DFT results

Crystal  Space group  System  Functional  Remark  Result
aqueous cleavage of the Si-Si bond of Si(OSiH3)2(SiH3)-SiH3 (a cluster model of silicon under its native oxide) by water  -  neat H₂O, direct path not via an adduct, 3 added explicit H₂O  ωB97M-V/SMD//B3LYP-D4  this method missed its lab check  electronic energy of the reactant complex relative to the isolated reactants -25.5 kJ/mol; electronic energy of the first transition state relative to the separated reactants (Si-O forms, Si-Si breaks and H transfer) 44.3 kJ/mol; intermediate's electronic energy (after bond scission and attachment of a new group to the center) referenced to the reactants at infinite separation 26.8 kJ/mol; TS2 electronic energy (3 × H transfer, vs. free reactants) 35.3 kJ/mol; electronic energy of the post-reactive complex measured from the reactants at infinite separation -143.3 kJ/mol
cubic Ru1 Ti1  Pm3̄m, cubic  shear displacement of 1/2[11̄1] across the (110) slip plane  r2SCAN  -  magnitude of the slip vector 2.655 Å
4-atom iridium cluster supported on monolayer PtSe₂ in the 1T phase  -  putative global minimum, unreacted with the surface  HSE06+D3(BJ)//r2SCAN+rVV10  the same calculation in r2SCAN+rVV10 missed its lab check; a much lower form may have been missed; rests on an intact structure that is metastable against reacting with the surface; the program warned about an electronic state  binding energy per atom relative to isolated adatoms (positive = bound) 1.66 eV; Eb = (E_slab + n E_atom − E_cluster/slab)/n 4.22 eV; energy to split into supported clusters of 2 and 2 atoms 3.29 eV
the reaction CH3C* + O* → CH2C* + OH* on Ru(10-15)  -  -  harmonic transition-state theory on RPBE//rev-vdW-DF2  -  log10 of the forward rate constant in s⁻¹ at 200 °C, per site at unit coverages 0.1; log10 of the forward rate constant in s⁻¹ at 300 °C, per site at unit coverages 2.2; log10 of the forward rate constant in s⁻¹ at 400 °C, per site at unit coverages 3.6; log10 of the site-normalized backward rate constant in s⁻¹ at unit coverages, 300 °C 2.4
polar orthorhombic (Pca21) ZrO2 with Ge on 3.12% of the cation sites  -  stress-free, one quasi-random Zr31GeO64 cell, uniform polarization reversal with the polar and spacer layers swapping roles  r2SCAN+rVV10  this method missed its lab check; real films switch at far lower fields  intrinsic coercive field from max. dE/dP along the path, forward switching 8.4 MV/cm; backward-switching intrinsic Ec, from the steepest gradient of the energy–polarization path 8.4 MV/cm
clean Mo(110) surface  -  reaction Mo(NMe2)4 → Mo(NMe2)3* + NMe2* (Mo(NMe2)4 = tetrakis(dimethylamido)molybdenum) at a full inhibitor layer of bis(dimethylamino)dimethylsilane (bound by SiMe2(NMe2)2 → SiC6H17N2* + ½ H2; 2.0 per nm²), less one molecule per cell,, 1.54 nm² supercell, gas pressure 10 Pa  transition-state theory on optB88-vdW//r2SCAN+rVV10  not checked against measurements; from a constrained structure, not a true saddle; the inhibitors move aside, over an unknown barrier; the product can fall back, so it assumes a further step that takes 1 s; with estimated vibrations  log10 of the site-normalised net rate (s⁻¹) at 150 °C, parallel reactions not considered 3.9; log10 of the site-normalised net rate (s⁻¹) at 250 °C, parallel reactions not considered 1.5; log10 of the site-normalised net rate (s⁻¹) at 350 °C, parallel reactions not considered -1.5
hydroxylated α-Al₂O₃(0001) termination with 15.3 μ-OH/nm²  -  C atom (in C2H5Zn; bonded to 2 H, C and Zn) of the adsorbed product of the step O-H* + ZnEt2 → O-ZnEt* + C2H6, adsorbed at an areal density of 0.73/nm²  r2SCAN ΔSCF on r2SCAN+rVV10 geometries  not checked against measurements; the product may have lower forms  core-level C 1s binding-energy shift (relative to C bonded to 2 H, C and Zn in gaseous ZnEt2) -1.52 eV; initial-state part of the C 1s shift (relative to C bonded to 2 H, C and Zn in gaseous ZnEt2) -0.79 eV; final-state (screening) part of the C 1s shift (relative to C bonded to 2 H, C and Zn in gaseous ZnEt2) -0.73 eV
aqueous cleavage of the Si-N bond of Si(OH)3-NHSiH3 (a cluster model of silicon nitride) by H2O2 (keeping its O-O bond)  -  3 added explicit waters, c(etchant) = 1 mol/L, along the associative path  r2SCAN-D4/SMD//B3LYP-D4  this method missed its lab check; ωB97M-V's Si-N barriers are far below those from measured etch rates  Δ‡G at 25 °C (greatest increase from the reactants or any preceding local minimum) 73.3 kJ/mol; per-bond log10 TST rate (rate in s⁻¹) for 1 M etchant at T = 25 °C -0.1
gaseous Ir(acac)⁻  -  quartet, anion of: (acetylacetonato)iridium  B2GP-PLYP-D3(BJ)//ωB97X-D3(BJ)  a ground state's spin is unsure  electronic spin-state splitting E_doublet − E_quartet 0.23 eV
two-atom system of uncharged Sb and Pt in free space  -  lowest state found, impact parameter b = 0, vs. Ecm  scalar-relativistic Hartree-Fock  not checked against measurements  minimum internuclear distance at a collision energy of 300 eV 1.020 Å; minimum internuclear distance at a collision energy of 1000 eV 0.763 Å; minimum internuclear distance at a collision energy of 3000 eV 0.561 Å
amorphous In-Ga-Zn oxide (In:Ga:Zn = 2:1:2)  -  In atom (with a share of the trapped electrons; neighbours O at 2.12, 2.17, 2.20 and 2.25 Å; nearest metal In at 2.87 Å; 2.12 Å from the defect) at an O vacancy holding one H (charge -1; as H on metal; the missing O was bonded to 3 In; nearest metals In at 2.1 Å, In at 2.1 Å, In at 2.2 Å, Ga at 3.3 Å and In at 3.3 Å)  HSE06 ΔSCF on r2SCAN geometries  not checked against measurements; a learned potential made the glass; metals trap two of the electrons, and in HSE06 such forms are almost never as stable as charge +1; without the cell's charged background, about 0.2 eV higher per unit of positive charge  ΔEB(In 3d) with respect to the pristine-film In average -0.21 eV
amorphous oxide of In and Zn in the atomic ratio 1:3  -  Zn atom (bonded to 4 O; 3.66 Å from the defect) at an O vacancy holding two H (charge 0; as two H on metals; the missing O was bonded to 3 In and 1 Zn; nearest metals In at 2.1 Å, Zn at 2.1 Å, In at 2.2 Å, In at 2.6 Å and Zn at 2.9 Å)  HSE06 on r2SCAN geometries  such values missed their lab check; a learned potential made the glass  ⁶⁷Zn quadrupole coupling C_Q (eQV_zz/h) -25.5 MHz
zinc-blende Ge₀.₅Si₀.₅  F4̄3m, cubic  Na-on-Ge substitution  DD-RSH-CAM + a hydrogenic model with r2SCAN's band mass  not converged with the cell's size  (-1/0) CTL above the VBM 0.03 eV; (-1/0) CTL below the CBM 0.98 eV
gas-phase dissociative ionization e⁻ + ZrCpMe → ZrCp⁺ + CH3 + 2 e⁻  -  -  PBE0-D3(BJ)//ωB97X-D3(BJ)  not checked against measurements  thermochemical threshold Eth(0 K) 8.40 eV
CO adlayer on the Si-terminated NiSi₂(111) surface  -  periodic surface cell of 1.15 square nanometres  optB88-vdW//rev-vdW-DF2  not checked against measurements; at best metastable in rev-vdW-DF2  coverage-averaged adsorption energy at 7.8/nm², per adsorbate, negative when stable -0.32 eV; coverage-averaged adsorption energy at 9.5/nm², per adsorbate, negative when stable -0.34 eV
Cr3Si  Pm-3n  antisite disorder, long-range order parameter 0.75, where 1 is ordered and 0 random  PBEsol  -  g(EF), electronic density of states per atom at the Fermi level 0.79 states/(eV atom); excess energy per atom over the defect-free crystal 0.126 eV/atom